Relaxed structures from a DFT study of the reaction SiH3CH3* → SiH2CH3* + H* on Si-terminated TaSi2(10-12) precovered with 3.9 N(CH3)2 per nm²

They can include metastable forms and reference structures, such as a clean host or a free molecule. Learned potentials proposed many of the starting structures, and made any amorphous part.

A slab (C12H36N6Si60Ta27), relaxed in rev-vdW-DF2 with the first 45 atoms held:
141
Lattice="14.3049 0 0 -4.6427 10.6756 0 0 0 25" pbc="T T F"
Si 10.787 1.638 6
Si 6.519 2.264 6.038
Si -0.298 5.197 6
Si 9.74 5.822 6.038
Si 2.923 8.755 6
Si -1.344 9.381 6.038
Si 13.721 0.529 6.488
Si 2.636 4.087 6.488
Si 5.857 7.646 6.488
Ta 8.317 0.564 6.88
Si 4.068 1.101 6.86
Ta 11.538 4.123 6.88
Si 7.289 4.66 6.86
Ta 0.454 7.681 6.88
Si 10.509 8.218 6.86
Ta 0.257 3.004 7.31
Ta 3.478 6.563 7.31
Ta 6.698 10.121 7.31
Ta 1.67 0.107 7.74
Ta 4.891 3.665 7.74
Ta 8.112 7.224 7.74
Si 9.069 3.049 7.759
Si -2.015 6.607 7.759
Si 1.205 10.166 7.759
Si 12.182 1.921 8.132
Si 1.098 5.48 8.132
Si 4.319 9.038 8.132
Si 6.761 2.045 8.581
Si 2.493 2.671 8.62
Si 9.981 5.604 8.581
Si 5.714 6.229 8.62
Si -1.103 9.162 8.581
Si 8.935 9.788 8.62
Si 9.695 0.936 9.069
Si -1.389 4.494 9.069
Si 1.831 8.053 9.069
Si 0.042 1.508 9.442
Si 3.263 5.067 9.442
Si 6.483 8.625 9.442
Ta 4.291 0.971 9.461
Ta 7.512 4.53 9.461
Ta 10.733 8.088 9.461
Ta 10.536 3.411 9.891
Ta -0.548 6.97 9.891
Ta 2.672 10.528 9.891
Ta 11.952 0.519 10.288
Si 5.033 3.431 10.292
Ta 0.87 4.083 10.291
Si 8.261 7.029 10.313
Ta 4.081 7.64 10.284
Si -2.814 10.563 10.305
Si 8.19 2.312 10.688
Si 11.399 5.864 10.715
Si 0.311 9.438 10.701
Si 12.772 3.083 11.186
Si 1.702 6.649 11.166
Si 9.133 9.591 11.219
Si 4.911 10.185 11.164
Si 2.679 2.458 11.27
Si 5.876 6.041 11.304
Si 5.641 1.337 11.728
Si 8.912 4.907 11.743
Si -2.194 8.48 11.737
Ta 0.277 1.407 12.016
Ta 3.507 4.951 12.001
Ta 6.732 8.551 11.99
Si 10.367 1.92 12.198
Si -0.725 5.489 12.194
Si 2.493 9.011 12.19
Ta 6.514 3.767 12.324
Ta 3.313 0.226 12.371
Ta 9.747 7.372 12.37
Ta 7.924 0.852 12.779
Si 12.197 0.436 12.894
Si 1.117 3.993 12.885
Ta 11.182 4.391 12.893
Si 4.37 7.54 12.914
Ta 0.086 7.99 12.862
Si 4.151 2.659 13.212
Si -3.797 9.795 13.189
Si 7.34 6.309 13.259
Si 8.753 3.227 13.538
Si -2.318 6.801 13.581
Si 1.035 10.403 13.65
Si 2.032 6.379 13.768
Si 5.336 10.224 13.837
Si -1.061 2.967 13.875
N 9.892 3.897 14.835
N -1.183 7.564 14.824
H 6.243 4.102 14.89
N 6.922 6.107 14.941
H 1.184 1.514 14.962
H -1.986 9.532 14.987
H 10.552 1.894 15.149
H 9.387 5.943 15.147
H -0.414 5.622 15.242
H 2.311 3.958 15.426
H 5.016 5.287 15.403
H 7.822 10.182 15.441
N -0.495 2.664 15.522
C 6.094 5.041 15.459
N 2.423 6.057 15.456
H 7.765 7.948 15.451
C -1.607 8.727 15.629
N 5.713 10.166 15.557
C 10.163 2.741 15.723
C 9.618 5.045 15.722
C 0.557 1.716 15.844
C -0.707 6.536 15.775
H 2.58 8.129 15.782
C 7.084 7.198 15.875
H 3.66 10.24 16.026
C 2.445 4.785 16.138
H 6.122 7.696 16.098
H 0.154 0.744 16.194
H 9.231 2.432 16.23
H -0.737 9.116 16.184
C 7.015 10.317 16.177
H 10.525 5.238 16.321
H 0.161 6.921 16.328
C 2.735 7.179 16.317
H -2.4 8.437 16.344
H -1.765 4.063 16.433
H 8.785 4.82 16.412
H 10.888 3.027 16.49
H 6.355 4.822 16.513
H -1.509 6.296 16.497
C 4.636 10.2 16.534
H 11.77 0.65 16.623
H 1.205 2.119 16.644
C -1.034 3.295 16.708
H 3.402 4.623 16.673
H 3.79 7.143 16.657
H 7.516 6.83 16.828
H 1.637 4.726 16.897
H 7.161 9.585 16.993
H 9.361 0.413 17.189
H 2.098 7.189 17.226
H 4.661 9.307 17.189
H -0.227 3.786 17.286
H 12.788 2.565 17.39
